compound; space group; system; functional; defect's deepest level by HSE06, from the nearer band edge [eV]
SrIn2O4; Pnma; Ti on Sr's site; the study of a defect in HSE06 (with r2SCAN's lattice and size correction); 0.89